Simulation summary

We ran r²SCAN on Al on Ga's site next to Si on Ga's site in wurtzite GaN (P63mc) (charge +1, Cs symmetry, local vibrational mode: the 3rd highest of 9 found about its light atoms, mainly a stretch of N-Si) (remark: further local modes may be missing; may lie within the host's longitudinal optical band) and found that its harmonic vibrational frequency shift on substituting ³⁰Si for the defect's ²⁸Si is -5.6 cm^-1 and its change in harmonic vibrational frequency upon ¹⁵N labeling of one ¹⁴N located 1.78 Å from the Si of the defect is -10.4 cm^-1.

When S on C's site next to interstitial F in 4H-SiC (P63mc) (4H polytype, charge +1, Cs symmetry, local vibrational mode: the only one found about its light atoms, mostly of atoms other than the defect's F, in a phonon gap) is calculated with r²SCAN (remark: its lab check passed, but had no case like this; further local modes may be missing), the isotopic shift Δω in the harmonic approximation (¹³C relative to ¹²C at a site 2.29 Å from the F of the defect) is -17.3 cm^-1.

We ran r²SCAN on a Ge<sub>Al</sub>-H<sub>i</sub> pair in wurtzite aluminum nitride (P6<sub>3</sub>mc) (charge 0, Cs symmetry, local vibrational mode: the 2nd highest of 3) and found that its harmonic frequency shift on replacing the defect's hydrogen with deuterium is -449.9 cm^-1 and its harmonic frequency ratio r = ω(H)/ω(D) for deuterium substitution of the defect's hydrogen is 1.386.